First-principles data

[EAM (force field)] rhombohedral Pt3Cu4Al (11-20) [R3m, #160], thickness t = 4.1 Å: surface energy γ = 2.01 J/m2
[DFT-HSE06] hexagonal Au2Cu (10-10) [P-62m, #189], thickness t = 13.0 Å (remark: doubtful: it includes the strain energy of another functional's geometry): surface energy γ = 0.99 J/m2
[DFT-r2SCAN] tetragonal Sc2RuZn4 (100) [P4/nmm, #129], thickness t = 16.7 Å: surface energy γ = 1.59 J/m2
[DFT-PBEsol] tetragonal Ba8Ca (101) [I4/mmm, #139], thickness t = 11.2 Å: surface energy γ = 0.44 J/m2
[DFT (LDA)] tetragonal InAs (001) [P42/mnm, #136], thickness t = 10.8 Å (remark: doubtful: it includes the strain energy of another functional's geometry): surface energy γ = 0.59 J/m2 [measured: InAs (F-43m): surface energy 0.43 J/m² (single crystal, (110) face, indentation)]
[r²SCAN+rVV10] HgSnBi2 [R-3m], (11-20) surface, 6.6 Å film (remark: doubtful: it includes the strain energy of another functional's geometry): surface energy γ = 0.55 J/m2
[optB88-vdW] Pb2CdTe3 [P-3m1], (11-20) surface, 11.1 Å film (remark: doubtful: it includes the strain energy of another functional's geometry): surface energy γ = 0.46 J/m2
[r²SCAN+SOC] monoclinic Zr3Nb2N5 (100) [C2/m, #12], thickness t = 13.8 Å: surface energy γ = 2.54 J/m2